Q: What does r²SCAN molecular dynamics give for one impact of a neutral 15 eV Ar atom on WS2 monolayer (perpendicular impact 0.1 Å from the topmost atom (S), trajectory 0.10 Å from S at the top and 1.73 Å from W at −1.6 Å relative to the top, substrate T = 0 K, depth referenced to the highest host atom, negative values above it) (remark: one trajectory, not a mean)?
A: The depth coordinate of the projectile at time 81.5 fs is -1.92 angstrom, the depth coordinate of the projectile at time 96.8 fs is -2.57 angstrom and the depth coordinate of the projectile at time 110.6 fs is -3.22 angstrom.

Q: What does harmonic transition-state theory on r²SCAN+rVV10//rev-vdW-DF2 give for the loss of SiCl from cyclo[C(CH3)(SiCl)CHCHCHCH](a) to give MeCp(a) + SiCl(a) on PtSi (Si-terminated (011) surface, cell edges b < a < c) (remark: the same calculation in rev-vdW-DF2 missed its lab check on barriers)?
A: The base-10 logarithm of the per-site reverse rate constant in s⁻¹ at 300 °C and unit coverages is 7.3.

Q: What does TASK on r²SCAN+rVV10 geometries give for WZ AlN(0001) between (0001)-oriented ruthenium plates with no voltage across them (8 cation planes thick, hcp Ru strained to fit the film, abrupt single-domain model, with 2/3 N added for each outermost cation at its top interface, polarized toward the top interface) (remark: the same calculation in HSE06 missed its lab check)?
A: The Schottky barrier for electrons ΦBn (P away from the contact) is 3.96 eV, the n-type Schottky barrier with polarisation pointing towards the interface is 3.84 eV, the hole Schottky barrier height with polarization pointing away from the interface is 2.05 eV and the hole barrier height for polarization directed toward the interface is 2.17 eV.

Q: What does PBEsol ΔSCF on HSE06 geometries give for an O atom (bonded to 2 Si at 1.61 Å with an angle of 164°; 2.0 Å from the defect's centre; 4.1 Å into the amorphous SiO2 from the interface) at an O vacancy (charge 0; 4.4 Å into the amorphous SiO2 from the interface) in a stack of SiO2 on 4H-SiC(11-20) (remark: atoms' shifts narrowly missed their lab check; one small model of the interface)?
A: The ΔBE(O 1s) vs. the interior mean of defect-free amorphous SiO2 is -0.15 eV, the initial-state contribution to the O 1s core-level shift relative to the mean line position inside defect-free amorphous SiO2 is 0.08 eV and the final-state shift ΔEFS(O 1s) vs. the mean line inside a-SiO2 without the defect is -0.23 eV.

Q: What does r²SCAN+rVV10 give for the reaction O-H* + O-GaEt2* → (O)2GaEt* + C2H6 (later ligand exchange; following O-H* + GaEt3 → O-GaEt2* + C2H6; the grafted Ga is bonded to one O and one OH of the surface) on bixbyite In2O3(111) ALD starting surface with 3.4 bridging hydroxyls (OH) per nm² (1.78 nm² supercell) (remark: not checked against measurements)?
A: The overall reaction energy, products separated is 0.82 eV, the reaction energy to separated products at the most favorable site found is 0.45 eV, the reaction energy with products still adsorbed is 0.48 eV and the E_des (product) is 0.34 eV.

Q: What does PBEsol ΔSCF on HSE06+D3(BJ) geometries give for an S atom (bonded to 3 Mo at 2.35 to 2.36 Å; 3.2 Å from the defect's centre; 1.5 Å into the monolayer MoS2 from the other interface) at an S vacancy (charge 0; 1.5 Å into the monolayer MoS2 from the interface) in a stack of amorphous HfO2 on monolayer MoS2 (remark: atoms' shifts narrowly missed their lab check; one small model of the interface)?
A: The ΔBE S 2p vs. the mean reference line in pristine monolayer MoS2 is -0.16 eV, the initial-state part of the S 2p shift (relative to the mean line inside the monolayer MoS2 without the defect) is -0.19 eV and the final-state (screening) part of the S 2p shift (relative to the mean line inside the monolayer MoS2 without the defect) is 0.03 eV.

Task: estimate the HSE06-D3(BJ)//r²SCAN+rVV10 result for the etch step (*Ge)Si(OH)3 + HCl(g) → *GeH + SiCl(OH)3(g) (HCl breaking the last Si-Ge back bond) on hydrogen-terminated germanium (111) with one Ge-H bond per top-layer atom (cell area 1.25 nm²) (remark: r2SCAN+rVV10 missed its lab check on barriers).
Answer: energy barrier from the adsorbed reactants to the transition state 1.28 eV, transition-state energy minus the sum of the isolated reactant energies 0.89 eV and backward activation energy Ea,b (adsorbed products as reference) 1.70 eV

Q: What does r²SCAN on HSE06 geometries give for Zn_{C} in cubic diamond (C) (charge -1, spin 1/2, about C3v symmetry, nucleus: C with 4 C at 1.49 to 1.56 Å, 1.49 Å from the atom with the most spin, mean of 3 alike) (remark: in a test radical the isotropic part was over 25% off the all-electron value)?
A: The A_iso(¹³C) is -15.2 MHz and the dipolar ¹³C hyperfine coupling constant T (A∥ = a_iso + 2T) is 1.56 MHz.

Q: What does r2SCAN meta-GGA give for Cd_{C} in trigonal W2C (space group P-31m) (most stable of the symmetry-inequivalent sites, chemical-potential limits from the pure elements or the onset of spontaneous vacancies, other compounds neglected) (remark: not checked against measurements)?
A: The solution energy of Cd under W-rich conditions, relative to bulk Cd is 7.09 eV and the solution energy of Cd under C-rich conditions, relative to bulk Cd is 7.17 eV.

Q: What does r²SCAN+rVV10 give for the reaction O-SbCl2* + Se(SiMe3)2 → O-SbCl(Se(SiMe3))* + SiMe3Cl (ligand swap with a co-reactant; following O-H* + SbCl3 → O-SbCl2* + HCl; the grafted Sb is bonded to one O of the surface) on α-cristobalite SiO2(101) with 4.9 single Si-OH groups per nm² (1.63 nm² supercell)?
A: The length of the newly formed Sb-Se bond in the product is 2.56 angstrom.

Task: estimate the G0W0@ωB97X-D3(BJ)//ωB97X-D3(BJ) result for gaseous Ru(EtCp)Me(CO) (name: carbonyl(ethylcyclopentadienyl)(methyl)ruthenium) (remark: not checked against measurements).
Answer: ionisation energy of occupied level 13, counted from the highest, degenerate levels grouped 14.9 eV, ionisation energy of occupied level 14, counted from the highest, degenerate levels grouped 15.0 eV, ionisation energy of occupied level 15, counted from the highest, degenerate levels grouped 15.5 eV, ionisation energy of occupied level 16, counted from the highest, degenerate levels grouped 17.1 eV, ionisation energy of occupied level 17, counted from the highest, degenerate levels grouped 18.1 eV and ionisation energy of occupied level 18, counted from the highest, degenerate levels grouped 18.4 eV

Task: estimate the r²SCAN+rVV10 with HSE06 band edges result for P on S's site in stibnite Sb2S3 (space group Pnma) (on the 4c site with 3 Sb neighbours at a mean 2.72 Å) (remark: a further charge may be stable; this method missed its lab check).
Answer: most positive thermodynamically stable charge state 5 e and lowest charge state that is stable -1 e

Q: What does r²SCAN+rVV10//rev-vdW-DF2 give for H2* + Cl* → HCl* + H* on Al3Sc(111) (Al/Sc termination, precovered with 8.6 Cl per nm²) (supercell area of 1.16 nm²) (remark: the same calculation in rev-vdW-DF2 missed its lab check on clean surfaces' barriers; it binds differently on the clean surface)?
A: The transition-state energy relative to that on the clean surface, both referenced to the gas phase is 0.64 eV.

Q: What does HSE06 hybrid DFT give for Co on Hf's site in HfZrO4 (space group Pc) (polar orthorhombic phase, Hf and Zr in alternate (001) planes, charge -3, spin 1, about C1 symmetry, nucleus: O with 2 Zr at 2.09 to 2.14 Å and 1 Hf at 2.16 Å, 2.42 Å from the atom with the most spin)?
A: The p-orbital spin population in the atom's PAW sphere is 0.006 electrons.

Task: estimate the r2SCAN meta-GGA result for (111) cleavage through a layer of substitutional P on Si sites in cubic Si (space group Fd-3m) (7.8 P atoms/nm² (1 per primitive in-plane cell), charge-neutral supercell, cleaved between atomic layers 2.36 Å apart).
Answer: largest local moment μ_max for a cleavage gap opened by 0.65 Å without relaxation 0.11 μB, largest local moment μ_max for a cleavage gap opened by 0.9 Å without relaxation 0.16 μB, largest local moment μ_max for a cleavage gap opened by 1.4 Å without relaxation 0.23 μB, largest local moment μ_max for a cleavage gap opened by 2.2 Å without relaxation 0.26 μB and maximum atomic moment m_max in the large-separation limit of rigid cleavage 0.26 μB

Q: What does binary-encounter-Bethe (BEB) theory on G0W0 levels//ωB97X-D3(BJ) give for gaseous SeH(NHtBu) (name: (tert-butylamido)hydridoselenium) (remark: not checked against measurements)?
A: The electron collisional ionisation rate coefficient in a Maxwellian plasma with kT_e = 2 eV is 6.2e-16 m³/s, the electron collisional ionisation rate coefficient in a Maxwellian plasma with kT_e = 3 eV is 4.6e-15 m³/s, the electron collisional ionisation rate coefficient in a Maxwellian plasma with kT_e = 5 eV is 2.8e-14 m³/s and the electron collisional ionisation rate coefficient in a Maxwellian plasma with kT_e = 10 eV is 1.4e-13 m³/s.

Task: estimate the r²SCAN+rVV10 result for the band of the rock of CH3 bonded to Al and Ir (the higher in wavenumber of 2 such; one mode per cell) at the reacting site before the step Cl* + AlMe2* → AlMe2Cl (earlier: AlMe2Cl monomer dissociates at its bond to Cl) on clean Ir(111) surface (1.0 nm² surface cell) (remark: not checked against measurements).
Answer: IR band intensity per simulation cell (electric field along the surface normal) 0.1 km/mol

Task: estimate the r²SCAN-D4//ωB97X-D3(BJ) result for the gas-phase dissociative ionization e⁻ + Mo(vtms)(CO)5 → Mo(vtms)(CO)4⁺ + CO + 2 e⁻ (vtms: vinyltrimethylsilane) (remark: not checked against measurements; a structure keeps a stray imaginary mode).
Answer: 0 K thermochemical threshold energy 8.90 eV

Q: What does HSE06-D3(BJ) on r²SCAN+rVV10 geometries give for a bilayer of ZrSSe (S-Zr-Se from the bottom) in AbC BaC stacking (sites lettered from the bottom, anions in capitals) (remark: not checked against measurements; sensitive to the layer spacing, which this method didn't relax)?
A: The energy measured from that of the AbC AcB stacking sequence is -1.59 meV per unit cell.

Task: estimate the HSE06 hybrid DFT result for the Mg_{Al}-Ti_{Al} associate in AlN (charge +1, spin 1/2, about Cs symmetry, nucleus: Ti with 4 N at 1.88 to 1.93 Å, part of the defect, 4.99 Å from the atom with the most spin).
Answer: atomic spin population (Voronoi partitioning) 0.001 electrons and d-projected spin magnetization within the atom's PAW sphere 0.001 electrons

Q: What does r2SCAN meta-GGA give for an O atom (bonded to 4 Zn; 3.03 Å from the defect) at an O vacancy (charge 0; the missing O was bonded to 1 Ga and 3 Zn; nearest metals Zn at 1.5 Å, Zn at 1.6 Å, Zn at 1.6 Å, Ga at 2.6 Å and Zn at 3.2 Å) in amorphous ternary oxide containing gallium and zinc in a mole ratio of 1 to 5 (remark: not checked against measurements; a learned potential made the glass; with the core hole its sign may differ)?
A: The initial-state ΔBE(O 1s) vs. the O mean in the defect-free film is -0.29 eV and the initial-state O 1s core-level shift (CLS) from the same atom's binding energy in the pristine structure is -0.11 eV.

Task: estimate the harmonic transition-state theory on optB88-vdW//rev-vdW-DF2 result for the surface reaction cyclo[CH(SiI3)CHCHCHCH]* → (Cp)* + SiI3* over the (131) surface of C54-type TiSi2, Si/Ti-terminated, axis setting a < b < c (remark: the same calculation in rev-vdW-DF2 missed its lab check on barriers; it probably has a faster way to split).
Answer: log10(kf/s⁻¹) at 200 °C 12.2, log10(kf/s⁻¹) at 300 °C 12.4, log10(kf/s⁻¹) at 400 °C 12.5, base-10 logarithm of the per-site reverse rate constant in s⁻¹ at 300 °C and unit coverages -9.6 and log10 of the reaction probability per gas-surface collision at 300 °C 0.0

Q: What does RPBE//r²SCAN+rVV10 give for the etch step (*N)3Si(NH2) + HCl(g) → (*N)3SiCl + NH3(g) (HCl replacing NH2) on (10-10) surface of β-Si3N4 terminated by NH2 (4.5 nm⁻²) and NH (4.5 nm⁻²) (cell area 1.32 nm²) (remark: not checked against measurements; a proton is already shared or passed in the adsorbed state)?
A: The pre-reaction adsorption energy (negative = favorable) is -0.97 eV.

Q: What does HSE06 on r²SCAN geometries give for an O atom (bonded to 1 Ga and 2 Zn; 4.00 Å from the defect) at interstitial H (charge -1; as H on metal; nearest metals Zn at 1.6 Å, Zn at 1.7 Å, Zn at 2.0 Å, Zn at 2.7 Å and Zn at 3.4 Å) in amorphous Ga-Zn oxide (Ga:Zn = 1:2) (remark: such values missed their lab check; a learned potential made the glass; usually not the lowest form at this charge)?
A: The electric quadrupole coupling constant C_Q of the O-17 nucleus is 4.63 MHz.